First-principles data

We ran r2SCAN+U+rVV10 on Cl4 Co1 Rb1 (C2/c) and found that its formation energy is -1.2 eV per atom.
We ran r2SCAN on O5 Pb2 W1 (C2/c) and found that its formation energy is -1.8 eV per atom.